DFT results

r2SCAN+rVV10 predicts that Cu₃TaTe₄ (copper tantalum telluride) in P4̄3m has a volume of 26 Å³ per atom.
DFT-r2SCAN predicts that Ni₁₀Al₇Bi in I4/mmm has a volume of 13 Å³ per atom.